{"formula": "CsGaS₃", "sg": "P2₁/c, no. 14", "case": "neutral gallium-site vacancy, 40-atom supercell", "xc": "DSH", "theoretical gap between the highest occupied and lowest unoccupied levels [eV]": 2.469, "total spin moment ms of the cell [μ_B]": 1, "largest on-site spin moment [μ_B]": 0.508}